DFT results

Hg2MgZn3SSe5 [Cm]
functional: DFT (LDA)
remark: doubtful: it includes the strain energy of another functional's geometry
mixing enthalpy with respect to Cm Hg2Zn4SSe5 and Cm Hg2Mg4SSe5: 1.966 meV/atom